Calculated properties

Within HSE06, tetragonal Cl₆HfKRb (space group I4̄) (remark: doubtful) is found to have an electron effective mass of 2.29 m₀. Within PBEsol, cubic ordered Sn₀.₅Si₂.₅N₄ (space group F4̄3m) is found to have an electron effective mass of 0.47 m₀. O1-nickel(IV) oxide (space group P3̄m1) (uniaxial [11̄00] strain of +0.8%) was studied in r²SCAN+rVV10 (remark: doubtful), where its electron effective mass equals 0.76 m₀. cubic As₄IrRh₃Zr₄ (space group P4̄3m) was studied in rSCAN, where its electron effective mass equals 0.79 m₀. Within vdW-DF, rhombohedral Se₆TeZn₇ (space group R3m) is found to have an electron effective mass of 0.10 m₀. triclinic Cl₂GaI₂Y (space group P1̄) ((001) biaxial strain, ε = +1%) was studied in r2SCAN (remark: doubtful), where its electron effective mass equals 1.35 m₀. Within r²SCAN+D3(BJ), triclinic CH₈N₄O₄Te (space group P1̄) ((100) biaxial strain, ε = -2%) is found to have an electron effective mass of 0.95 m₀. tetragonal Ba₂O₇PbSn₂ (space group I4/mmm) (under 10 GPa) was studied in PBEsol, where its electron effective mass equals 0.58 m₀. MgIn2O4 (space group Cmce) was studied in HSE06, where its electron effective mass equals 0.25 m₀. Within PBEsol, orthorhombic CuHfLiS₄Zn (space group P222) (uniaxial [010] strain of -1%) is found to have an electron effective mass of 0.49 m₀. Within r2SCAN, tetragonal ordered Ga₀.₂Al₀.₈N (space group I4/m) (uniaxial [100] strain of -3%) is found to have an electron effective mass of 0.42 m₀. Within r2SCAN, PS3F (space group Pc) is found to have an electron effective mass of 1.74 m₀.